| Crystal | Space group | Theory | Result | measured |
|---|---|---|---|---|
| Cs₃RbV₂O₇ | C2/m | r²SCAN | hole mass (at 5° from a) 6.2 m_e; hole mass (along b) 13 m_e | - |
| Y₄AsSe₃ | I4/mmm | r²SCAN | bulk modulus 82 GPa | - |
| Cs₄MgCl₆ | R3̄c | r²SCAN+rVV10 | nearest neighbours (Mg–Cl) 2.56 Å; nearest neighbours (Cs–Cl) 3.35 Å | - |
| Ag₂NpBr₅ | P1 | r²SCAN+rVV10 | electron mass (at 2° from a) 5.6 m_e | - |
| C₂₂H₂₈F₂O₉ | C2 | r²SCAN+rVV10 | hole mass (at 5° from c) 4.1 m_e; hole mass (at 5° from the normal to the bc plane) 16 m_e; hole mass (along b) 20 m_e | - |
| Sc₅RuZn₄ | P4/mmm | r²SCAN | interband ε2 (3 eV) 12; interband ε2 (5 eV) 8.7 | - |
| tetragonal Fe2B | I4/mcm | r²SCAN | log moment slope with log volume 0.83; hydrostatic bulk modulus 230 GPa | bulk modulus = 164 GPa |
| SrNbTeO₆ | P3̄1c | r²SCAN | states at the Fermi level per eV per atom of its element (Sr 4d) 0.052; states at the Fermi level per eV per atom of its element (Nb 4d) 0.86; states at the Fermi level per eV per atom of its element (Te 5s) 0.87; states at the Fermi level per eV per atom of its element (Te 5p) 0.027; states at the Fermi level per eV per atom of its element (O 2p) 0.24 | - |